Computed values

r2SCAN+rVV10 run on Ir(111) (clean), band of the rock of CH2 bonded to two Ir (mixed with the in-plane vibration of H bonded to three Ir; one mode per cell) at the reacting site after the step Me* → CH2* + H* (earlier: Me is adsorbed alone), A_cell = 1.0 nm² (remark: not checked against measurements; other bonds also changed, which the equation doesn't show; the product may have lower forms) finished: IR intensity per cell with the field normal to the surface = 0.0 km/mol
rev-vdW-DF2//r2SCAN+rVV10 run on hydroxylated bixbyite In2O3(111) with 3.4 bridging OH/nm², reaction O-H* + WF6 → O-WF5* + HF (first ligand exchange), lateral cell area of 1.78 nm² (remark: r2SCAN+rVV10 missed its lab check on barriers; other bonds change too) finished: ΔE‡ (from the adsorbed state) = 0.60 eV, transition state energy with respect to the isolated reactants = -0.98 eV, ΔE‡_rev (adsorbed products) = 0.69 eV, effective energy barrier including the desorption step (largest climb from any state to any later state) = 0.91 eV
transition-state theory on r2SCAN+rVV10 run on (101) face of α-cristobalite (SiO2) bearing 4.9 single silanols (≡Si–OH) per square nanometre, reaction O-Si(NCO)3* + H2O → O-Si(NCO)2(OH)* + HNCO (co-reactant's ligand exchange; following O-H* + Si(NCO)4 → O-Si(NCO)3* + HNCO; the grafted Si is bonded to one O of the surface), lateral cell size 1.63 nm² (remark: this method missed its lab check on barriers) finished: base-10 logarithm of the forward reaction rate (s⁻¹ per vacant site) for the gaseous reactant at 1 Torr and 100 °C = -1.6, base-10 logarithm of the forward reaction rate (s⁻¹ per vacant site) for the gaseous reactant at 1 Torr and 200 °C = -1.2, base-10 logarithm of the forward reaction rate (s⁻¹ per vacant site) for the gaseous reactant at 1 Torr and 300 °C = -0.9, base-10 logarithm of the forward reaction rate (s⁻¹ per vacant site) for the gaseous reactant at 1 Torr and 400 °C = -0.8, common logarithm of the rate coefficient in s⁻¹ for reaction from the adsorbed state at T = 100 °C = -0.1, common logarithm of the rate coefficient in s⁻¹ for reaction from the adsorbed state at T = 200 °C = 2.3
HSE06 on r2SCAN geometries run on amorphous In-Ga-Zn oxide (In:Ga:Zn = 5:1:6), O atom (bonded to 3 In and 1 Zn at 2.00 to 2.23 Å), defect-free, quenched sample 7 (remark: such values missed their lab check; a learned potential made the glass) finished: NQCC C_Q for ¹⁷O = 2.29 MHz
r2SCAN+rVV10 with HSE06 band edges run on 2H-MoSe2 [P6_3/mmc, hexagonal], Ir-on-Mo substitution (Ir_Mo) (remark: a lower state may be missing) finished: zero-phonon energy for electron capture at a centre of charge +1 = 0.77 eV, lattice reorganization energy λ (e⁻ capture, initial q = +1) = 0.08 eV, full width at half maximum of the emission band at room temperature for electron capture at charge +1 = 0.15 eV
r2SCAN+rVV10 run on N/W(110) with 14.2 N atoms nm⁻² adsorbed on the originally clean surface, A = 0.85 nm² per surface cell (remark: a rebuilt layer, which a real surface needn't reach) finished: average Bader partial charge on added N with 4-fold W coordination and at least one bonded W more than 0.6 Å above it = -1.40 e, average d(N–W) (added N bound to 4 W, one or more of which sit over 0.6 Å above it) = 2.096 angstrom
DFT (LDA) run on perovskite CaTiO3 with 4 Ca replaced by La and 4 Ti by Sc in a supercell of 8 formula units, stress-free P1 structure, one SQS configuration, axes of the pseudocubic cell with a ≤ b ≤ c (remark: the same calculation in PBEsol on the r2SCAN+rVV10 structure missed its lab check) finished: high-frequency dielectric constant along a = 5.46, bb component of the electronic dielectric tensor = 5.49, optical dielectric constant along the c axis = 5.52
DFT-r2SCAN run on amorphous phase of In-Ga-Zn-O with 1:3:2 cation stoichiometry, O atom (bonded to 1 In, 1 Ga and 1 Zn; 3.14 Å from the defect) at an O vacancy (charge 0; the missing O was bonded to 2 In and 1 Ga; nearest metals In at 1.3 Å, In at 1.8 Å, Ga at 2.9 Å, Zn at 3.3 Å and Zn at 3.5 Å) (remark: not checked against measurements; a learned potential made the glass; with the core hole its sign may differ) finished: O 1s BE shift (initial state only) vs. mean O BE of the defect-free film = -0.32 eV, initial-state contribution to the O 1s binding energy shift, referenced to the same atom with no defect present = 0.13 eV
DFT-HSE06 run on near-interface Si vacancy at nitrided SiO2 on the polar faces of 4H-SiC, 5.8 Å into the 4H-SiC from interface 1, the Si face, (0001), of 4H-SiC against nitrided SiO2, at a site bonded to 4 C (remark: one site in one model; one charge is only metastable; this method missed its lab check; includes rebonding) finished: optical charge-transition level from charge -3 to -2, relative to the 4H-SiC VBM = 2.49 eV, lattice relaxation energy following the vertical -3 → -2 transition = 0.96 eV, configuration-coordinate difference ΔQ between the -2 and -3 charge states = 5.5 amu^½ Å
DFT-r2SCAN run on H at an interstitial site in amorphous In-Mg oxide (In:Mg = 5:1 at. ratio), +1 charge state, OH with O bonded to In×2 (2.16/2.28 Å) and Mg (2.35 Å), d(H···O) = 2.03 Å to the next O (remark: a learned potential made the glass; this method's wavenumbers just missed their lab check) finished: harmonic O-H stretching frequency = 3440 cm-1, O–H distance = 0.982 angstrom, Bader charge of H = 0.61 e
harmonic transition-state theory on optB88-vdW//rev-vdW-DF2 run on CN(a) → C(a) + N(a) over the Ni/Si-terminated NiSi(111) facet (remark: the same calculation in rev-vdW-DF2 missed its lab check on barriers) finished: log10 of the forward rate coefficient in s⁻¹ at 200 °C = -1.9, log10 of the forward rate coefficient in s⁻¹ at 300 °C = 0.8, log10 of the forward rate coefficient in s⁻¹ at 400 °C = 2.6
ωB97M-V//r2SCAN+rVV10 run on (-111) surface of HfF4, reaction Hf(acac)* + F* + Hacac(g) → Hf(acac)2* + HF(g) at a top Hf atom (originally bonded to 6 F), A = 1.78 nm² per surface cell (remark: not checked against measurements) finished: reaction energy of the ligand uptake step = -0.57 eV
unimolecular rate theory on ωB97M-V//PBE0-D3(BJ) run on gaseous RhCl(CO)2, 10 Pa in 100 Pa of N2 (remark: this method missed its lab check on main-group rates; faster routes may be missing) finished: upper-limit log10 k_tot (k_tot in s⁻¹), single-step unimolecular dissociation, all channels, 100 °C = -9.1, upper-limit log10 k_tot (k_tot in s⁻¹), single-step unimolecular dissociation, all channels, 200 °C = -3.2, upper-limit log10 k_tot (k_tot in s⁻¹), single-step unimolecular dissociation, all channels, 300 °C = 0.6, upper-limit log10 k_tot (k_tot in s⁻¹), single-step unimolecular dissociation, all channels, 400 °C = 3.3
vdW-DF2 run on N2O adsorbate on the clean (111) surface of nickel, coverage 1.20 per nm², reacted: split into N2 (on Ni) and O (on Ni), 1 N-O bond opened (remark: the same calculation in r2SCAN+rVV10 missed its lab check; other products may be lower) finished: energy change on reactive adsorption of the gas-phase molecule (negative if exothermic) = -3.33 eV
RPBE//rev-vdW-DF2 run on AlCl(a) → Al(a) + Cl(a) dissociation step on the Rh(100) facet (remark: this method puts whole depositions too far uphill) finished: reaction energy for separately adsorbed reactants and products = 0.59 eV
RPBE on r2SCAN geometries run on Ni2Si [Pnma, orthorhombic], vacancy-mediated migration of Fe, at a Ni lattice site with a paired Ni vacancy, cell axes ordered b < a < c, rich limits bounded by the pure elements or by spontaneously forming vacancies, no competing compounds included (remark: the same calculation in r2SCAN missed its lab check; diffusion in real samples may be far faster) finished: Ea for diffusion, equilibrium cv, Ni-rich = 2.20 eV, Ea for diffusion, equilibrium cv, Si-rich = 1.43 eV